DFT (r2SCAN) run on Sr2Pd2Ga (Immm) finished: intensity reflection coefficient at 450 nm = 44 %, intensity reflection coefficient at 550 nm = 57 %, intensity reflection coefficient at 633 nm = 58 %, intensity reflection coefficient at 650 nm = 59 %
DFT (r2SCAN) run on Ca2ZnSn2 (C2/m) finished: density of states at the Fermi level with spin-orbit coupling = 0.21 per eV per atom
DFT (r2SCAN) run on PdPtAuAl (P4mm, #99) (remark: metallic, and in good metals electrons carry most of the heat) finished: Pugh's ratio B/G = 3.51, vl = 4.17 km s⁻¹, shear-wave speed cs = 1.90 km s⁻¹, Debye velocity = 2.14 km s⁻¹, θD = 257 K, amorphous limit of the lattice thermal conductivity = 0.72 W/mK
r²SCAN + spin-orbit coupling run on Ba3(Te2O5)(TeO3)Br2 (Pnma, #62) finished: valence-band spin splitting = 0.00 meV, valence-band spin-splitting coefficient α = 0.00 eV Å, conduction-electron spin splitting = 0.00 meV, conduction band spin splitting parameter αc = 0.00 eV Å
DFT (r2SCAN) run on Li2Ag4InGa (P4/mmm, #123) finished: calculated E_gap = 0.0 eV
DFT (r2SCAN) run on Y4Co2InGe4 (C2/m) finished: DOS(EF) = 0.31 per eV per atom
DFT (r2SCAN) run on Zr2CoAu (Amm2) finished: V/N = 19 Å^3/atom
r²SCAN+rVV10 run on Rb2Pm2HfTe6 (C2/m) finished: hole effective mass along b = 0.30 m₀, effective mass of holes in the a direction = 0.37 m₀, out-of-plane hole effective mass (⊥ ab) = 6.7 m₀
r²SCAN+rVV10 run on RbLiSbCl6 (P312) finished: average QTAIM atomic volume of Rb = 28.7 Å^3, average QTAIM atomic volume of Li = 3.6 Å^3, average QTAIM atomic volume of Sb = 15.3 Å^3, average QTAIM atomic volume of Cl = 33.3 Å^3
r²SCAN+rVV10 run on Ba4Pt2CuZn (P-6m2, #187) finished: average QTAIM charge of Ba = 0.84 e, average QTAIM charge of Pt = -1.48 e, average QTAIM charge of Cu = -0.30 e, average QTAIM charge of Zn = -0.10 e
r²SCAN+rVV10 run on C15H13BrO4 (P-1, #2) finished: 2p orbital population per C atom (occupied states) = 2.7, centre of gravity of the occupied C 2p states with respect to the top of the valence band = -4.88 eV, 1s orbital population per H atom (occupied states) = 0.7, centre of gravity of the occupied H 1s states with respect to the top of the valence band = -5.28 eV, 2p orbital population per O atom (occupied states) = 4.4, centre of gravity of the occupied O 2p states with respect to the top of the valence band = -4.04 eV
DFT (r2SCAN) run on Sc5NiGa4 (P4/mmm, #123) (remark: metallic, and in good metals electrons carry most of the heat) finished: Pugh's ratio B/G = 2.32, vl = 5.22 km s⁻¹, shear-wave speed cs = 2.73 km s⁻¹, Debye velocity = 3.05 km s⁻¹, θD = 347 K, amorphous limit of the lattice thermal conductivity = 0.86 W/mK
DFT (r2SCAN) run on Sr3AgZn3 (C2/m, #12) finished: plasma energy = 3.05 eV, √⟨v_F²⟩ = 3.67 ×10⁵ m/s, resistivity–mean free path product (ρλ) = 22.0 ×10⁻¹⁶ Ω m², minimum plasma frequency = 2.02 eV, maximum plasma frequency = 3.73 eV, resistivity scaling figure of merit ρλ for the best axis = 15.3 ×10⁻¹⁶ Ω m²
DFT (r2SCAN) run on NpIrAl4Si2 (P4/mmm) finished: V/N = 18 Å^3/atom
DFT (r2SCAN) run on ScZrCu10 (Pmmm) finished: Im ε_inter at ħω = 3 eV = 12, Im ε_inter at ħω = 5 eV = 5.9
r²SCAN+rVV10 shifted to the HSE06 gap run on C10H17Cl3CuN4O (P-1, #2) finished: refractive index n (λ → ∞) = 1.67, optical permittivity ε_opt = 2.78, real part of the complex refractive index at 589 nm = 1.70, double refraction at long wavelengths = 0.059, optical anisotropy Δn (589 nm) = 0.065, Abbe number = 21
DFT (r2SCAN) run on La3Si (Cmcm, #63) finished: La 5d partial density of states at the Fermi level per eV per La atom = 0.64, La 4f partial density of states at the Fermi level per eV per La atom = 0.066, Si 3p partial density of states at the Fermi level per eV per Si atom = 0.16
DFT (r2SCAN) run on Y2Pt8As (Amm2, #38) finished: bandgap calculated with spin–orbit coupling (SOC) = 0.00 eV
DFT (r2SCAN) run on Sc3HfPd4 (R-3m, #166) finished: width of the energy range where the principal components of Re ε differ in sign = 0.00 eV, average interband ε₂ between 800 and 2500 nm = 20
DFT (r2SCAN) run on HfFe4Ga (F-43m, #216) finished: 5d orbital population per Hf atom (occupied states) = 3.3, centre of gravity of the occupied Hf 5d states with respect to the Fermi energy = -2.50 eV, 3d orbital population per Fe atom (occupied states) = 6.8, centre of gravity of the occupied Fe 3d states with respect to the Fermi energy = -2.34 eV, 4s orbital population per Ga atom (occupied states) = 1.2, centre of gravity of the occupied Ga 4s states with respect to the Fermi energy = -7.23 eV
DFT (r2SCAN) run on Y5AuZn4 (P4/mmm, #123) finished: DOS(EF) = 0.83 per eV per atom
DFT (r2SCAN) run on HfZr5N5 (C2/m, #12) finished: average QTAIM atomic volume of Hf = 10.9 Å^3, average QTAIM atomic volume of Zr = 14.1 Å^3, average QTAIM atomic volume of N = 12.5 Å^3
DFT (r2SCAN) run on AgSnSbS4 (Imma, #74), 121Sb nuclear gamma resonance (NGR) spectrum finished: chemical isomer shift of antimony with respect to InSb = -9.34 mm/s, signed quadrupole coupling constant (QCC) of Sb = -0.98 mm/s, Vzz at the Sb nucleus = 2.23 ×10²¹ V/m², asymmetry parameter η of the Sb EFG tensor = 0.80
DFT (r2SCAN) run on YIrCuGe2 (I-4m2) finished: intensity reflection coefficient at 450 nm = 42 %, intensity reflection coefficient at 550 nm = 41 %, intensity reflection coefficient at 633 nm = 42 %, intensity reflection coefficient at 650 nm = 44 %